When Pd$_3$PbBiS$_2$ (palladium lead bismuth sulfide) (space group #166) is calculated with DFT (PBEsol), the room-temperature resistivity is 44.4 μΩ·cm. When ScTiH$_3$ (scandium titanium hydride) (space group #160) is calculated with DFT (r2SCAN), the room-temperature resistivity is 44.4 μΩ·cm. We ran DFT (r2SCAN) on cubic Laves phase Pd$_2$Sr (space group #227) and found that its room-temperature resistivity is 18.9 μΩ·cm. We ran DFT (r2SCAN) on Th4PdAg (space group I422) and found that its room-temperature resistivity is 63.3 μΩ·cm. When Cu2Sb (space group P4/nmm) is calculated with DFT (PBEsol), the room-temperature resistivity is 9.1 μΩ·cm. We ran DFT (PBEsol) on RhPt$_3$Al$_3$Si (rhodium platinum aluminum silicide) (space group #146) and found that its room-temperature resistivity is 35.1 μΩ·cm. When RbZn2Sb2 (space group I4/mmm) is calculated with DFT (r2SCAN), the room-temperature resistivity is 35.5 μΩ·cm. We ran DFT (r2SCAN) on intermetallic LiCa$_2$Ag$_2$ (space group #71) and found that its room-temperature resistivity is 12.4 μΩ·cm. When TaBeB (space group P63/mmc) is calculated with DFT (PBEsol), the room-temperature resistivity is 9.7 μΩ·cm. When BaB5C (space group P4mm) is calculated with DFT (r2SCAN), the room-temperature resistivity is 6.9 μΩ·cm. We ran DFT (r2SCAN) on KRh2As2 (space group I4/mmm) and found that its room-temperature resistivity is 23.9 μΩ·cm. We ran DFT (PBEsol) on CInSc$_2$ MAX phase and found that its room-temperature resistivity is 31.0 μΩ·cm. We ran DFT (PBEsol) on intermetallic Li$_2$AuAl (space group #216) and found that its room-temperature resistivity is 6.6 μΩ·cm. When zirconium silicon telluride (space group #129) is calculated with DFT (PBEsol), the room-temperature resistivity is 22.1 μΩ·cm. We ran DFT (r2SCAN) on YScTe$_2$ (yttrium scandium telluride) (space group #164) and found that its room-temperature resistivity is 45.0 μΩ·cm. When HfTiNi (space group Ima2) is calculated with DFT (PBEsol), the room-temperature resistivity is 99.5 μΩ·cm. We ran DFT (r2SCAN) on Sc$_3$InO (scandium indium oxide) (space group #221) and found that its room-temperature resistivity is 33.2 μΩ·cm. We ran DFT (r2SCAN) on LaTiSi$_3$ (lanthanum titanium silicide) (space group #194) and found that its room-temperature resistivity is 24.3 μΩ·cm. We ran DFT (PBEsol) on GeSbTi (space group #129) and found that its room-temperature resistivity is 21.3 μΩ·cm. We ran DFT (r2SCAN) on LuGaAl2 (space group P4/mmm) and found that its room-temperature resistivity is 9.3 μΩ·cm. We ran DFT (PBEsol) on YAg2In (space group Fm-3m) and found that its room-temperature resistivity is 20.4 μΩ·cm. When CaNiCu2Zn2 (space group Amm2) is calculated with DFT (r2SCAN), the room-temperature resistivity is 10.6 μΩ·cm. When AsSc$_2$Te (space group #194) is calculated with DFT (r2SCAN), the room-temperature resistivity is 26.4 μΩ·cm. When KHg2-type Al$_2$Sr is calculated with DFT (PBEsol), the room-temperature resistivity is 28.1 μΩ·cm. When ScNbC2 (space group R-3m) is calculated with DFT (r2SCAN), the room-temperature resistivity is 25.3 μΩ·cm. When VSi (vanadium silicide) (space group #198) is calculated with DFT (PBEsol), the room-temperature resistivity is 27.1 μΩ·cm. We ran DFT (r2SCAN) on intermetallic BaHg (space group #221) and found that its room-temperature resistivity is 23.1 μΩ·cm. When rock-salt tin antimonide (space group #225) is calculated with DFT (r2SCAN), the room-temperature resistivity is 10.6 μΩ·cm. In experiments on SnSb (phase not stated), the resistivity is 28.4 μΩ cm (298 K). When intermetallic Li$_2$NiSn$_2$ (space group #141) is calculated with DFT (r2SCAN), the room-temperature resistivity is 12.8 μΩ·cm. We ran DFT (r2SCAN) on AcPtSi3 (space group I4mm) and found that its room-temperature resistivity is 17.9 μΩ·cm. We ran DFT (PBEsol) on intermetallic PdCuSn$_2$ (space group #164) and found that its room-temperature resistivity is 8.5 μΩ·cm. We ran DFT (PBEsol) on Sc2TcZn (space group Fm-3m) and found that its room-temperature resistivity is 22.5 μΩ·cm.